Crystal & Symmetry & Case & Functional & Remark & Result \\
\hline
Ti & P63/mmc, No. 194 & O atoms randomly occupying interstitial sites, concentration of 3.1 per 100 host sites, no thermal vibrations, isotropic average & PBEsol + Kubo-Greenwood & not checked against measurements; the extrapolation to zero broadening is over 20% unsure; may be somewhat high, as the method gives the perfect crystal a resistivity too & residual electrical resistivity 35.8 μΩ-cm; ρ_res/c (c = defect concentration) 11 μΩ cm per % of sites \\
Rh & Fm-3m, No. 225 & silicon atoms randomly occupying rhodium lattice sites, concentration of 2.9 per 100 host sites, no thermal vibrations, isotropic average & PBEsol + Kubo-Greenwood & not checked against measurements & residual electrical resistivity 10.4 μΩ-cm; ρ_res/c (c = defect concentration) 3.6 μΩ cm per % of sites \\
Mo & Im-3m, No. 229 & H atoms randomly occupying interstitial sites, concentration of 12.0 per 100 host sites, no thermal vibrations, isotropic average & PBEsol + Kubo-Greenwood & not checked against measurements & residual electrical resistivity 9.6 μΩ-cm; ρ_res/c (c = defect concentration) 0.80 μΩ cm per % of sites \\
non-crystalline Mo72N18O10 & - & liquid-quenched, without atomic vibrations & PBEsol + Kubo-Greenwood & the same calculation in r2SCAN missed its lab check on glasses; a learned potential made the glass & ρ_0 148 μΩ-cm \\
IrAl3 & P63/mmc, No. 194 & disorder due to antisite defects, S_LRO = 0.75, versus 1 for the ordered crystal and 0 for random site occupancy, static ions, orientational average & LDA + Kubo-Greenwood on PBEsol geometries & not checked against measurements; the perfect host distorts too; the lattice partly rebuilt itself on relaxing & residual electrical resistivity 205 μΩ-cm \\
Pd2Si & P-62m, No. 189 & disorder due to antisite defects, S_LRO = 0.50, versus 1 for the ordered crystal and 0 for random site occupancy, static ions, orientational average & r2SCAN + Kubo-Greenwood on PBEsol geometries & not checked against measurements; part may come from the host's own distortion; the lattice partly rebuilt itself on relaxing; a cell changed shape, which a film might not allow & residual electrical resistivity 145 μΩ-cm \\
RhAl & Pm-3m & randomly placed Cu atoms on Al sites, 2.8 per 100 lattice sites, or 6% of the Al sites, atoms at rest, averaged over directions & r2SCAN + Kubo-Greenwood on PBEsol geometries & not checked against measurements; the extrapolation to zero broadening is over 20% unsure & residual electrical resistivity 13.7 μΩ-cm; ρ_res/c (c = defect concentration) 4.8 μΩ cm per % of sites \\
AlRu & Pm-3m, No. 221 & randomly distributed Ru vacancies, 24% of Ru sites, equivalent to 11.8 per 100 total lattice sites, no thermal vibrations, isotropic average & r2SCAN + Kubo-Greenwood on PBEsol geometries & not checked against measurements & residual electrical resistivity 75.2 μΩ-cm; ρ_res/c (c = defect concentration) 6.4 μΩ cm per % of sites \\
NiSi2 & Fm-3m, No. 225 & germanium atoms randomly occupying silicon lattice sites, 18% of Si sites, equivalent to 12.1 per 100 total lattice sites, no thermal vibrations, isotropic average & PBEsol + Kubo-Greenwood & not checked against measurements; the extrapolation to zero broadening is over 20% unsure & residual electrical resistivity 10.1 μΩ-cm; ρ_res/c (c = defect concentration) 0.84 μΩ cm per % of sites \\
AlOs & Pm-3m, No. 221 & disorder due to antisite defects, S_LRO = 0.75, versus 1 for the ordered crystal and 0 for random site occupancy, static ions, orientational average & PBEsol + Kubo-Greenwood & not checked against measurements; run without spin, though such a defect may be magnetic; spin-orbit coupling, which is left out, would probably raise it & residual electrical resistivity 143 μΩ-cm \\
RhSi & P213, No. 198 & disorder due to antisite defects, S_LRO = 0.75, versus 1 for the ordered crystal and 0 for random site occupancy, static ions, orientational average & LDA + Kubo-Greenwood on PBEsol geometries & not checked against measurements; the true value may be far higher, owing to localization; may be somewhat high, as the method gives the perfect crystal a resistivity too; the host has few or slow carriers, so it may be off severalfold; the lattice partly rebuilt itself on relaxing; not fully relaxed & residual electrical resistivity 311 μΩ-cm \\
Ta & Im-3m, No. 229 & phosphorus atoms randomly occupying tantalum lattice sites, concentration of 12.0 per 100 host sites, no thermal vibrations, isotropic average & PBEsol + Kubo-Greenwood & not checked against measurements; the lattice partly rebuilt itself on relaxing & residual electrical resistivity 90.0 μΩ-cm; ρ_res/c (c = defect concentration) 7.5 μΩ cm per % of sites \\
NiSi & Pnma, No. 62 & H atoms randomly occupying interstitial sites, concentration of 12.0 per 100 host sites, no thermal vibrations, isotropic average & LDA + Kubo-Greenwood on PBEsol geometries & not checked against measurements; over 15% unsure, as the sampled cells differ; the extrapolation to zero broadening is over 20% unsure & residual electrical resistivity 8.9 μΩ-cm; ρ_res/c (c = defect concentration) 0.74 μΩ cm per % of sites \\
AlCu & C2/m, No. 12 & copper atoms randomly occupying aluminum lattice sites, 12% of Al sites, equivalent to 6.0 per 100 total lattice sites, no thermal vibrations, isotropic average & r2SCAN + Kubo-Greenwood on PBEsol geometries & not checked against measurements & residual electrical resistivity 16.1 μΩ-cm; ρ_res/c (c = defect concentration) 2.7 μΩ cm per % of sites \\
V3Si & Pm-3n, No. 223 & disorder due to antisite defects, S_LRO = 0.75, versus 1 for the ordered crystal and 0 for random site occupancy, static ions, orientational average & LDA + Kubo-Greenwood on PBEsol geometries & not checked against measurements & residual electrical resistivity 106 μΩ-cm \\
MoSi2 & I4/mmm, No. 139 & silicon atoms randomly occupying molybdenum lattice sites, 10% of Mo sites, equivalent to 3.2 per 100 total lattice sites, no thermal vibrations, isotropic average & LDA + Kubo-Greenwood on PBEsol geometries & not checked against measurements; the true value may be far higher, owing to localization; the host has few or slow carriers, so it may be off severalfold & residual electrical resistivity 306 μΩ-cm; ρ_res/c (c = defect concentration) 96 μΩ cm per % of sites \\
TiSi2 & Fddd, No. 70 & C atoms randomly occupying interstitial sites, concentration of 6.2 per 100 host sites, no thermal vibrations, isotropic average & PBEsol + Kubo-Greenwood & not checked against measurements; a cell changed shape, which a film might not allow & residual electrical resistivity 128 μΩ-cm; ρ_res/c (c = defect concentration) 21 μΩ cm per % of sites \\
RuSi & Pm-3m, No. 221 & silicon atoms randomly occupying ruthenium lattice sites, 24% of Ru sites, equivalent to 11.8 per 100 total lattice sites, no thermal vibrations, isotropic average & r2SCAN + Kubo-Greenwood on PBEsol geometries & not checked against measurements; the true value may be far higher, owing to localization; the lattice partly rebuilt itself on relaxing; a cell changed shape, which a film might not allow; not fully relaxed & residual electrical resistivity 400 μΩ-cm; ρ_res/c (c = defect concentration) 34 μΩ cm per % of sites \\
non-crystalline ScAl & - & liquid-quenched, without atomic vibrations & r2SCAN + Kubo-Greenwood on PBEsol geometries & this method missed its lab check on glasses; not fully relaxed; a learned potential made the glass & ρ_0 183 μΩ-cm \\
Ir & Fm-3m, No. 225 & phosphorus atoms randomly occupying iridium lattice sites, concentration of 2.9 per 100 host sites, no thermal vibrations, isotropic average & PBEsol + Kubo-Greenwood & not checked against measurements; spin-orbit coupling, which is left out, would probably raise it & residual electrical resistivity 14.6 μΩ-cm; ρ_res/c (c = defect concentration) 5.1 μΩ cm per % of sites \\
ZrAl3 & I4/mmm, No. 139 & randomly distributed Al vacancies, D0_23 structure, 2.9 defects per 100 lattice sites, i.e. 4% of the Al sublattice, static lattice, orientationally averaged & r2SCAN + Kubo-Greenwood on PBEsol geometries & not checked against measurements & residual electrical resistivity 56.3 μΩ-cm; ρ_res/c (c = defect concentration) 20 μΩ cm per % of sites \\
TaN & Fm-3m, No. 225 & hydrogen atoms randomly occupying nitrogen lattice sites, 6% of N sites, equivalent to 2.9 per 100 total lattice sites, no thermal vibrations, isotropic average & PBEsol + Kubo-Greenwood & not checked against measurements; may be somewhat high, as the method gives the perfect crystal a resistivity too; the perfect host distorts too; part may come from the host's own distortion & residual electrical resistivity 57.9 μΩ-cm; ρ_res/c (c = defect concentration) 20 μΩ cm per % of sites \\
HfN & Fm-3m, No. 225 & randomly distributed Hf vacancies, 24% of Hf sites, equivalent to 12.0 per 100 total lattice sites, no thermal vibrations, isotropic average & PBEsol + Kubo-Greenwood & not checked against measurements; over 15% unsure, as the sampled cells differ; the cells have too few levels near the Fermi level for a sure extrapolation; the true value may be far higher, owing to localization; it may even be an insulator & residual electrical resistivity 1710 μΩ-cm; ρ_res/c (c = defect concentration) 140 μΩ cm per % of sites \\
TaC & Fm-3m & randomly placed S atoms on C sites, 2.9 per 100 lattice sites, or 6% of the C sites, atoms at rest, averaged over directions & LDA + Kubo-Greenwood on PBEsol geometries & not checked against measurements & residual electrical resistivity 29.7 μΩ-cm; ρ_res/c (c = defect concentration) 10 μΩ cm per % of sites \\
ZrSi2 & Cmcm & randomly placed Si vacancies, 5.9 per 100 lattice sites, or 9% of the Si sites, atoms at rest, averaged over directions & PBEsol + Kubo-Greenwood & not checked against measurements & residual electrical resistivity 194 μΩ-cm; ρ_res/c (c = defect concentration) 33 μΩ cm per % of sites \\
TaSi2 & P6222 & antisite disorder, long-range order parameter 0.50, where 1 is ordered and 0 random, atoms at rest, averaged over directions & r2SCAN + Kubo-Greenwood on PBEsol geometries & not checked against measurements; the lattice partly rebuilt itself on relaxing; a cell changed shape, which a film might not allow & residual electrical resistivity 170 μΩ-cm \\
Mo2N & I41/amd, No. 141 & chlorine atoms randomly occupying nitrogen lattice sites, 9% of N sites, equivalent to 3.1 per 100 total lattice sites, no thermal vibrations, isotropic average & r2SCAN + Kubo-Greenwood on PBEsol geometries & not checked against measurements; the perfect host distorts too; even the perfect host changes shape in PBEsol, so it may not keep this structure; not fully relaxed & residual electrical resistivity 96.6 μΩ-cm; ρ_res/c (c = defect concentration) 31 μΩ cm per % of sites \\
WSi2 & I4/mmm, No. 139 & carbon atoms randomly occupying silicon lattice sites, 5% of Si sites, equivalent to 3.2 per 100 total lattice sites, no thermal vibrations, isotropic average & LDA + Kubo-Greenwood on PBEsol geometries & not checked against measurements; over 15% unsure, as the sampled cells differ; the extrapolation to zero broadening is over 20% unsure; the cells have too few levels near the Fermi level for a sure extrapolation; the host has few or slow carriers, so it may be off severalfold; many defects may have changed form on relaxing & residual electrical resistivity 29.9 μΩ-cm; ρ_res/c (c = defect concentration) 9.4 μΩ cm per % of sites \\
non-crystalline Ti80Si20 & - & liquid-quenched, without atomic vibrations & r2SCAN + Kubo-Greenwood on PBEsol geometries & this method missed its lab check on glasses; a learned potential made the glass & ρ_0 188 μΩ-cm \\
CoSi & P213, No. 198 & N atoms randomly occupying interstitial sites, concentration of 6.2 per 100 host sites, no thermal vibrations, isotropic average & PBEsol + Kubo-Greenwood & not checked against measurements; unreliable and perhaps mostly an artifact, as the method gives even the perfect crystal a sizable resistivity; the host has few or slow carriers, so it may be off severalfold; run without spin, though such a defect may be magnetic & residual electrical resistivity 402 μΩ-cm; ρ_res/c (c = defect concentration) 64 μΩ cm per % of sites \\
NbSi2 & P6222, No. 180 & silicon atoms randomly occupying niobium lattice sites, 37% of Nb sites, equivalent to 12.2 per 100 total lattice sites, no thermal vibrations, isotropic average & r2SCAN + Kubo-Greenwood on PBEsol geometries & not checked against measurements; the lattice partly rebuilt itself on relaxing & residual electrical resistivity 190 μΩ-cm; ρ_res/c (c = defect concentration) 16 μΩ cm per % of sites \\
Re2Al & I4/mmm & antisite disorder, long-range order parameter 0.74, where 1 is ordered and 0 random, atoms at rest, averaged over directions & LDA + Kubo-Greenwood on PBEsol geometries & not checked against measurements; a cell changed shape, which a film might not allow & residual electrical resistivity 203 μΩ-cm \\